Compound  Space group  Theory  ΔH_mix relative to MgHgZn2Se4 (I-42m) and MgHgZn2Te4 (I-42m) [meV per atom]
MgHgZn2TeSe3  Cm  HSE06  10.11